DFT results

Calculations on TiV2O6 [Pbcn] with r2SCAN+U yield a theoretical band gap of 0.72 eV.

Measurements on ZnSe0.5Te0.5 (alloy, F-43m) find a band gap of 2.12 eV. Calculations on Zn2TeSe [R3m] with r2SCAN+rVV10 yield a theoretical band gap of 1.03 eV.

With r²SCAN, we obtain for CsFeO2 [I-42d] a theoretical band gap of 2.86 eV.

Calculations on MgZnGe2As3P [P1] with HSE yield a theoretical band gap of 1.47 eV.

With r²SCAN, we obtain for KCd2MnO4(OH)4 [P-1] a theoretical band gap of 0.48 eV.

With r2SCAN+rVV10, we obtain for InAl3O6 [C2/c] a theoretical band gap of 3.83 eV.

With HSE, we obtain for SrZrNSF [Pmmn] a theoretical band gap of 2.78 eV.

With r2SCAN+rVV10, we obtain for GaSi2Sb [P3] a theoretical band gap of 0.00 eV.

Calculations on La2NiFeO6 [P21/c] with r2SCAN+U yield a theoretical band gap of 0.00 eV.

With r2SCAN+rVV10, we obtain for NiVTeS3 [P2/m] a theoretical band gap of 0.00 eV.

Calculations on HgNbSe3 [C2] with r2SCAN+rVV10 yield a theoretical band gap of 0.24 eV.

With HSE, we obtain for LiCu2NbS4 [I-4] a theoretical band gap of 2.98 eV.